Computed values

Within r²SCAN, CaPd2As2 [No. 139] is found to have a DOS near EF (about ±0.2 eV) of 0.363 states/eV per atom.

CoAg [No. 187] (-3% biaxial strain in the (11-20) plane, other dimensions held) was studied in GGA-PBEsol, where its DOS near EF (about ±0.2 eV) equals 1.169 states/eV per atom, its average vF equals 2.924 10⁵ m/s, its near-EF spin polarization equals -74.75 %, its largest local magnetic moment (spin contribution) equals 1.699 Bohr magnetons and its mean in-plane stress (negative in compression) equals -12.36 GPa.